First-principles data

Compound  Case  Method  Remark  Result
clean Ir(111)  Cl atom (in Cl3MoO; bonded to Mo, and to Ir of the surface; Cl-Mo 2.38 Å, Cl-surface Ir 2.42 Å) of reacted MoOCl4 (split into Cl3MoO (on Ir) and Cl (on Ir)), coverage 0.98 per nm²  PBEsol ΔSCF on r2SCAN+rVV10 geometries  not checked against measurements; other products may be lower  Cl 2p3/2 binding energy shift relative to Cl bonded to Mo in gas-phase MoOCl4 (work function of the adsorbate-free surface added) -1.47 eV
amorphous SiO2 with 4.1 F per nm²  Cl atom (in Cl3MoO; bonded to Mo; one of 3 alike) of reacted MoOCl4 (split into Cl3MoO (on O) and Cl (on Si)), coverage 0.69 per nm²  PBEsol ΔSCF on r2SCAN+rVV10 geometries  not checked against measurements; one small patch, and a learned potential made the glass; the surface is metastable, as it has a lower form; other products may be lower  Cl 2p3/2 binding energy shift relative to Cl bonded to Mo in gas-phase MoOCl4 -0.61 eV
pristine (0001) facet of α-phase Al2O3  Cl atom (in Cl4Nb; bonded to Nb, and to Al of the surface; one of 2 alike) of reacted NbCl5 (split into Cl4Nb (on Al and O) and Cl (on Al)), coverage 0.73 per nm²  r2SCAN ΔSCF on r2SCAN+rVV10 geometries  not checked against measurements; other products may be lower  Cl 2p3/2 core-electron binding energy (CEBE) shift referenced to the mean CEBE of the inequivalent Cl atoms attached to Nb in an isolated NbCl5 molecule -1.34 eV; initial-state part of the Cl 2p3/2 shift (relative to Cl bonded to Nb in gaseous NbCl5, the mean over its unlike such atoms) -0.82 eV; final-state (screening) part of the Cl 2p3/2 shift (relative to Cl bonded to Nb in gaseous NbCl5, the mean over its unlike such atoms) -0.52 eV
amorphous InGaZnO4 with 6.9 OH groups/nm²  Cl atom (bonded to Mo) of intact adsorbed MoO2Cl2, coverage 0.86 per nm²  PBEsol ΔSCF on r2SCAN+rVV10 geometries  not checked against measurements; one small patch, and a learned potential made the glass; the surface is metastable, as it has a lower form; partly dissociated, with a bond stretched by over 18%; at best metastable, as a reacted form is lower; a bond of the surface opens  Cl 2p3/2 binding energy shift relative to Cl bonded to Mo in gas-phase MoO2Cl2 -3.10 eV
Ru(0001) slab with an ordered (2×2) overlayer of O adatoms in threefold hcp positions (¼ monolayer)  Cl atom (bonded to 3 Ru of the surface) of the adsorbed product of the step HfCl4 → HfCl3* + Cl*, coverage 0.99 per nm²  PBEsol ΔSCF on r2SCAN+rVV10 geometries  not checked against measurements; the product may have lower forms  Cl 2p3/2 binding energy shift relative to Cl bonded to Hf in gas-phase HfCl4 (work function of the adsorbate-free surface added) -2.20 eV
hydroxylated monoclinic HfO2(-111), with 2.3 terminal OH and 2.3 bridging OH per nm²  Cl atom (in Cl4Ta; bonded to Ta, and to Hf of the surface; Cl-Ta 2.44 Å, Cl-surface Hf 2.81 Å) of the adsorbed product of the step O-H* + TaCl5 → O-TaCl4* + HCl, coverage 0.76 per nm²  PBEsol ΔSCF on r2SCAN+rVV10 geometries  not checked against measurements; the product may have lower forms  Cl 2p3/2 core-electron binding energy (CEBE) shift referenced to the mean CEBE of the inequivalent Cl atoms attached to Ta in an isolated TaCl5 molecule -2.24 eV
bare NiSi(010), in the setting Pnma, whose b is the shortest axis  Cl atom (bonded to Ti, and to Si of the surface; one of 2 alike) of intact adsorbed TiCl4, coverage 0.89 per nm²  r2SCAN ΔSCF on r2SCAN+rVV10 geometries  not checked against measurements; the thin slab distorts; the surface is metastable, as it has a lower form; may be in another magnetic state; at best metastable, as a reacted form is lower  Cl 2p3/2 binding energy shift relative to Cl bonded to Ti in gas-phase TiCl4 (work function of the adsorbate-free surface added) -2.23 eV; initial-state contribution to the Cl 2p3/2 core-level shift relative to Cl bonded to Ti in gas-phase TiCl4, with the work function of the adsorbate-free surface added 0.37 eV; Cl 2p3/2 core-level shift minus its initial-state part, both relative to Cl bonded to Ti in gas-phase TiCl4 and with the adsorbate-free surface work function added -2.60 eV
clean Cu(111)  Cl atom (in ClZn; bonded to Zn) of reacted ZnCl2 (split into ClZn (on Cu) and Cl (on Cu)), coverage 1.14 per nm²  PBEsol ΔSCF on r2SCAN+rVV10 geometries  not checked against measurements; other products may be lower; a charge-transfer final state, so the main line may lie higher  Cl 2p3/2 binding energy shift relative to Cl bonded to Zn in gas-phase ZnCl2 (work function of the adsorbate-free surface added) -3.48 eV
β-Si3N4(0001) surface with 6.0 NH2 and 6.0 NH groups per nm²  Cl atom (in Cl4H2NSi2; bonded to Si; Cl-Si 2.09 Å) of the adsorbed product of the step N-Si(SiCl3)Cl2* + NH3 → N-Si(SiCl3)Cl(NH2)* + HCl (earlier: Si2Cl6 binds at N-H and loses Cl as HCl; SiCl3 = trichlorosilyl), coverage 0.67 per nm²  r2SCAN ΔSCF on r2SCAN+rVV10 geometries  not checked against measurements; the product may have lower forms  Cl 2p3/2 binding energy shift relative to Cl bonded to Si in gas-phase Si2Cl6 -2.68 eV; initial-state contribution to the Cl 2p3/2 core-level shift relative to Cl bonded to Si in gas-phase Si2Cl6 -1.72 eV; final-state relaxation contribution to the Cl 2p3/2 chemical shift from chlorine bonded to silicon in the free Si2Cl6 molecule -0.96 eV
pristine TiN(100)  Cl atom (bonded to Ti of the surface) of reacted Si(nPr)Cl3 (split into C3H7Cl2Si (on Ti) and Cl (on Ti)), coverage 0.86 per nm²  RPBE ΔSCF on r2SCAN+rVV10 geometries  not checked against measurements; other products may be lower  core-level Cl 2p3/2 binding-energy shift (relative to Cl bonded to Si in gaseous Si(nPr)Cl3, after adding the adsorbate-free surface's work function) -5.35 eV
bare Si(100) p(2×2) surface with tilted dimers  Cl atom (bonded to Si of the surface) of reacted HCl (split into Cl (on Si) and H (on Si)), coverage 0.85 per nm²  HSE06 ΔSCF on r2SCAN+rVV10 geometries  not checked against measurements; other products may be lower  Cl 2p3/2 binding energy shift relative to Cl bonded to H in gas-phase HCl -3.44 eV
pristine NiAl(110)  Cl atom (bonded to W, and to Al of the surface; one of 4 alike) of intact adsorbed WCl5, coverage 1.08 per nm²  PBEsol ΔSCF on r2SCAN+rVV10 geometries  not checked against measurements  Cl 2p3/2 binding energy shift relative to Cl bonded to H in gas-phase HCl (work function of the adsorbate-free surface added) -3.93 eV
clean Mo(110)  Cl atom (bonded to Si, and to Mo of the surface; one of 3 alike) of intact adsorbed SiHCl3, coverage 0.89 per nm²  PBEsol ΔSCF on r2SCAN+rVV10 geometries  not checked against measurements; at best metastable, as a reacted form is lower  Cl 2p3/2 binding energy shift relative to Cl bonded to Si in gas-phase SiHCl3 (work function of the adsorbate-free surface added) -1.07 eV